Calculated properties

Q: What does r2SCAN+rVV10 give for a (1 1 0) slab of tetragonal CuCd₂InS₄ (I4̄)?
A: The E_surf is 0.8 J m⁻².

Task: estimate the r2SCAN result for a (213̄1) slab of hexagonal LaMgPd (P6̄2m).
Answer: E_surf 1.0 J m⁻²

Task: estimate the r2SCAN result for a (112̄1) slab of hexagonal ThNi₅ (P6/mmm).
Answer: E_surf 2.1 J m⁻²

Task: estimate the r2SCAN result for a (2 2 1) slab of perovskite-type ScRh₃B.
Answer: E_surf 2.4 J m⁻²

Task: estimate the r2SCAN result for a (0 0 1) slab of tetragonal CuIn₃P₂S₂ (P4̄m2).
Answer: E_surf 0.3 J m⁻²

Task: estimate the r2SCAN result for a (1 1 1) slab of lanthanum stannate pyrochlore.
Answer: E_surf 1.4 J m⁻²

Task: estimate the r2SCAN result for a (101̄1) slab of rhombohedral Ca₈NiPt₇F₄₈ (R3̄) (without spin polarization) (remark: perhaps lowered by a distortion).
Answer: E_surf 0.7 J m⁻²

Task: estimate the PBEsol result for a (1 1 3) slab of tetragonal TaNi₆Ga (P4/mmm) (without spin polarization).
Answer: E_surf 2.5 J m⁻²

Task: estimate the r2SCAN result for a (011̄2) slab of trigonal NiCuAl (P3̄m1) (without spin polarization).
Answer: E_surf 1.8 J m⁻²

Q: What does r2SCAN give for the (111) surface of Ag3HfTe4 (P-43m)?
A: The E_surf is 0.4 J m⁻².

Task: estimate the r2SCAN result for a (1 1 1) slab of cubic RhIr₇ (Fm3̄m).
Answer: E_surf 2.5 J m⁻²

Task: estimate the r2SCAN result for a (1 0 0) slab of tetragonal Ag₁₆InB₁₅Se₃₂ (I4̄) (remark: perhaps lowered by a distortion).
Answer: E_surf 0.5 J m⁻²